With MACE-MPA-0 (machine-learned potential), we obtain for Rh<sub>4</sub>AgLi (Pmmm, #47) (+3.6% shear strain between [010] and [001]) a lowest optical phonon at the zone centre (negative if imaginary) of 64.00 cm⁻¹.
Calculations on HfPtNiZn (F-43m, #216) with DFT (PBEsol) yield a lowest optical phonon at the zone centre (negative if imaginary) of 110.8 cm⁻¹.
Calculations on TiNb5 (Cmmm) (at 10 GPa) with SevenNet-l3i5 (machine-learned potential) yield a lowest optical phonon at the zone centre (negative if imaginary) of 91.29 cm⁻¹.
With r2SCAN+D3(BJ)-ATM, we obtain for Sr<sub>3</sub>TaVO<sub>8</sub> (R3m, #160) (on the lattice of Sr3VAsO8) a lowest optical phonon at the zone centre (negative if imaginary) of -143.6 cm⁻¹, a mean electronic relative permittivity of 3.601, a long-wavelength refractive index (mean over directions) of 1.898 and a birefringence (extraordinary less ordinary index) of 0.024.
With DFT (PBEsol), we obtain for Cr<sub>2</sub>FeAl (Pmmm, #47) (-2.4% biaxial strain in the (001) plane) a lowest optical phonon at the zone centre (negative if imaginary) of 109.0 cm⁻¹.
Calculations on HZnOF (Pnma, #62) with HSE06 hybrid DFT yield a lowest optical phonon at the zone centre (negative if imaginary) of 67.55 cm⁻¹.
Calculations on L12 AuAg<sub>3</sub> with r2SCAN meta-GGA yield a lowest optical phonon at the zone centre (negative if imaginary) of 95.97 cm⁻¹.
Calculations on TiSnO4 (I41/amd) (on the lattice of HfSnO4) with HSE06 hybrid DFT yield a lowest optical phonon at the zone centre (negative if imaginary) of -139.0 cm⁻¹.
With PET-MAD-S 1.6 (machine-learned potential), we obtain for Al4N3Sb (Pmm2) a lowest optical phonon at the zone centre (negative if imaginary) of 120.4 cm⁻¹.
Calculations on LaCu<sub>2</sub>BiO<sub>2</sub>S<sub>2</sub> (P4mm, #99) (on the lattice of LaCu2BiO2Se2) with SevenNet-l3i5 (machine-learned potential) yield a lowest optical phonon at the zone centre (negative if imaginary) of -31.78 cm⁻¹.
Calculations on Au2HgGeTe4 (I-42m) (+0.5% uniaxial strain along [100]) with DFT (PBEsol) yield a lowest optical phonon at the zone centre (negative if imaginary) of 18.56 cm⁻¹.
In the lab, unstrained LaNbO4 (C2/c) shows a refractive index of 2.105 (at 589 nm, middle principal value). With r2SCAN meta-GGA, we obtain for LaNbO4 (I41/a) (+0.8% biaxial strain in the (001) plane) a lowest optical phonon at the zone centre (negative if imaginary) of 93.38 cm⁻¹, a mean electronic relative permittivity of 4.318, a long-wavelength refractive index (mean over directions) of 2.078 and a birefringence (extraordinary less ordinary index) of -0.054.